MACE-MPA-0 (machine-learned potential) gives SrCaAlNbO6 [F-43m] (remark: doubtful: the cell and its end members may not have kept one structure) a formation energy referenced to the Fm-3m phases of Sr2AlNbO6 and Ca2AlNbO6 of 2.643 meV/atom.